First-principles data

We ran LDA on LaFeMoC2 (I-4m2) (remark: doubtful: it includes the strain energy of another functional's geometry) and found that its alloy formation enthalpy from the I4/mmm parent compounds LaFe2C2 and LaMo2C2 is 57.63 meV per atom. We ran LDA on orthorhombic C4FeLa2Mo3 (C222, #21) (remark: doubtful: it includes the strain energy of another functional's geometry) and found that its alloy formation enthalpy from the I4/mmm parent compounds LaFe2C2 and LaMo2C2 is 39.10 meV per atom.